First-principles data

a shorted capacitor of wurtzite Al0.67Sc0.33N (0001) between Al(111) electrodes (8 cation planes thick, ordered alloy with zigzag chains of the rarer cation, fcc Al strained to fit the film, abrupt single-domain model, with 1 N added for each outermost cation at its top interface, polarized toward the top interface, at the interface that the polarization points away from) was studied in r2SCAN+rVV10 (remark: not checked against measurements; an electrode reconstructed), where its number of contacts from film N to electrode Al, normalized by interface area equals 10.9 per nm², its shortest contact distance between film N and electrode Al atoms equals 1.93 Å, its average length of interfacial contacts between N atoms of the film and Al atoms of the electrode equals 1.96 Å, its number of contacts from film Sc to electrode Al, normalized by interface area equals 14.5 per nm², its shortest contact distance between film Sc and electrode Al atoms equals 2.94 Å and its average length of interfacial contacts between Sc atoms of the film and Al atoms of the electrode equals 3.23 Å.